First-principles data

Formula & Symmetry & System & Functional & Result \\
\hline
orthorhombic Ba$_{4}$P$_{2}$O & Cmce & element: Ba & r²SCAN, harmonic & lowest Γ-point optical phonon frequency (r2SCAN, negative if imaginary) -17 cm-1; highest optical phonon frequency at the Gamma point calculated with r2SCAN without LO/TO splitting 386 cm-1; r2SCAN frequency of the softest cell-doubling mode (imaginary shown as negative) -20 cm-1; largest-magnitude imaginary frequency in the r2SCAN phonon spectrum (shown as negative, 0 if none) -20 cm-1; maximum phonon frequency (r2SCAN) 387 cm-1 \\
Ni2TeS3 & R-3m & - & r²SCAN+rVV10, harmonic & lowest Γ-point optical phonon frequency (r2SCAN, negative if imaginary) 94 cm-1; highest optical phonon frequency at the Gamma point calculated with r2SCAN without LO/TO splitting 363 cm-1; r2SCAN frequency of the softest cell-doubling mode (imaginary shown as negative) 36 cm-1; largest-magnitude imaginary frequency in the r2SCAN phonon spectrum (shown as negative, 0 if none) 0 cm-1; maximum phonon frequency (r2SCAN) 364 cm-1; phonon DOS centroid (r2SCAN) 223 cm-1 \\
Hf4Be2GeSiTe2 & Pmm2 & element: Ge & r²SCAN+rVV10, harmonic & lowest Γ-point optical phonon frequency (r2SCAN, negative if imaginary) 85 cm-1; highest optical phonon frequency at the Gamma point calculated with r2SCAN without LO/TO splitting 687 cm-1; r2SCAN frequency of the softest cell-doubling mode (imaginary shown as negative) 65 cm-1; largest-magnitude imaginary frequency in the r2SCAN phonon spectrum (shown as negative, 0 if none) 0 cm-1; maximum phonon frequency (r2SCAN) 699 cm-1; phonon DOS centroid (r2SCAN) 243 cm-1 \\
cubic Cs$_{2}$NaAcF$_{6}$ & Fm$\bar{3}$m & element: F & r²SCAN, harmonic & lowest Γ-point optical phonon frequency (r2SCAN, negative if imaginary) -36 cm-1; highest optical phonon frequency at the Gamma point calculated with r2SCAN without LO/TO splitting 447 cm-1; r2SCAN frequency of the softest cell-doubling mode (imaginary shown as negative) -23 cm-1; largest-magnitude imaginary frequency in the r2SCAN phonon spectrum (shown as negative, 0 if none) -36 cm-1; maximum phonon frequency (r2SCAN) 447 cm-1 \\
monoclinic TlV$_{3}$O$_{8}$ & P2$_{1}$/m & - & r²SCAN, harmonic & lowest Γ-point optical phonon frequency (r2SCAN, negative if imaginary) 27 cm-1; highest optical phonon frequency at the Gamma point calculated with r2SCAN without LO/TO splitting 1035 cm-1; r2SCAN frequency of the softest cell-doubling mode (imaginary shown as negative) 11 cm-1; largest-magnitude imaginary frequency in the r2SCAN phonon spectrum (shown as negative, 0 if none) 0 cm-1; maximum phonon frequency (r2SCAN) 1058 cm-1; phonon DOS centroid (r2SCAN) 390 cm-1 \\
tetragonal SnGeSi$_{2}$ & I$\bar{4}$2d & - & r²SCAN, harmonic & lowest Γ-point optical phonon frequency (r2SCAN, negative if imaginary) 86 cm-1; highest optical phonon frequency at the Gamma point calculated with r2SCAN without LO/TO splitting 394 cm-1; r2SCAN frequency of the softest cell-doubling mode (imaginary shown as negative) 67 cm-1; largest-magnitude imaginary frequency in the r2SCAN phonon spectrum (shown as negative, 0 if none) 0 cm-1; maximum phonon frequency (r2SCAN) 394 cm-1; phonon DOS centroid (r2SCAN) 239 cm-1 \\
cubic Sc$_{3}$ZnO & Pm$\bar{3}$m & - & r²SCAN, harmonic & lowest Γ-point optical phonon frequency (r2SCAN, negative if imaginary) 144 cm-1; highest optical phonon frequency at the Gamma point calculated with r2SCAN without LO/TO splitting 506 cm-1; r2SCAN frequency of the softest cell-doubling mode (imaginary shown as negative) 32 cm-1; largest-magnitude imaginary frequency in the r2SCAN phonon spectrum (shown as negative, 0 if none) 0 cm-1; maximum phonon frequency (r2SCAN) 506 cm-1; phonon DOS centroid (r2SCAN) 242 cm-1 \\
Ag2WSe4 & I-42m & element: Ag & r²SCAN+rVV10, harmonic & lowest Γ-point optical phonon frequency (r2SCAN, negative if imaginary) 42 cm-1; highest optical phonon frequency at the Gamma point calculated with r2SCAN without LO/TO splitting 288 cm-1; r2SCAN frequency of the softest cell-doubling mode (imaginary shown as negative) 21 cm-1; largest-magnitude imaginary frequency in the r2SCAN phonon spectrum (shown as negative, 0 if none) 0 cm-1; maximum phonon frequency (r2SCAN) 294 cm-1; phonon DOS centroid (r2SCAN) 138 cm-1 \\
orthorhombic Na$_{2}$N & Fmm2 & - & r²SCAN+rVV10, harmonic & lowest Γ-point optical phonon frequency (r2SCAN, negative if imaginary) -52 cm-1; highest optical phonon frequency at the Gamma point calculated with r2SCAN without LO/TO splitting 1890 cm-1; r2SCAN frequency of the softest cell-doubling mode (imaginary shown as negative) -127 cm-1; r2SCAN+vdW most imaginary phonon frequency (negative, or 0 if there are no imaginary modes) -127 cm-1; maximum phonon frequency (r2SCAN) 1890 cm-1 \\
orthorhombic MgSnO$_{2}$F$_{2}$ & Pmma & element: Sn & r²SCAN, harmonic & lowest Γ-point optical phonon frequency (r2SCAN, negative if imaginary) 58 cm-1; highest optical phonon frequency at the Gamma point calculated with r2SCAN without LO/TO splitting 784 cm-1; r2SCAN frequency of the softest cell-doubling mode (imaginary shown as negative) 24 cm-1; largest-magnitude imaginary frequency in the r2SCAN phonon spectrum (shown as negative, 0 if none) 0 cm-1; maximum phonon frequency (r2SCAN) 785 cm-1; phonon DOS centroid (r2SCAN) 349 cm-1 \\
orthorhombic CsSnBi & Pnma & - & r²SCAN, harmonic & lowest Γ-point optical phonon frequency (r2SCAN, negative if imaginary) 13 cm-1; highest optical phonon frequency at the Gamma point calculated with r2SCAN without LO/TO splitting 184 cm-1; r2SCAN frequency of the softest cell-doubling mode (imaginary shown as negative) 8 cm-1; largest-magnitude imaginary frequency in the r2SCAN phonon spectrum (shown as negative, 0 if none) 0 cm-1; maximum phonon frequency (r2SCAN) 184 cm-1; phonon DOS centroid (r2SCAN) 68 cm-1 \\
hexagonal Pb (elemental lead) & P6$_{3}$/mmc & - & r²SCAN, harmonic & lowest Γ-point optical phonon frequency (r2SCAN, negative if imaginary) 18 cm-1; highest optical phonon frequency at the Gamma point calculated with r2SCAN without LO/TO splitting 57 cm-1; r2SCAN frequency of the softest cell-doubling mode (imaginary shown as negative) 10 cm-1; largest-magnitude imaginary frequency in the r2SCAN phonon spectrum (shown as negative, 0 if none) 0 cm-1; maximum phonon frequency (r2SCAN) 64 cm-1; phonon DOS centroid (r2SCAN) 42 cm-1 \\
Li4Si2H & Cmmm & - & r²SCAN, harmonic & lowest Γ-point optical phonon frequency (r2SCAN, negative if imaginary) 154 cm-1; highest optical phonon frequency at the Gamma point calculated with r2SCAN without LO/TO splitting 1058 cm-1; r2SCAN frequency of the softest cell-doubling mode (imaginary shown as negative) -60 cm-1; largest-magnitude imaginary frequency in the r2SCAN phonon spectrum (shown as negative, 0 if none) -60 cm-1; maximum phonon frequency (r2SCAN) 1084 cm-1 \\